DFT results

(110)-oriented Li4Fe3Cr3Nb2O16 surface [Cm]; r2SCAN+U; surface energy: 0.89 J/m²
Hf3Ni7 [P-1], (11-1) surface, no spin; r²SCAN; surface energy: 2.42 J/m²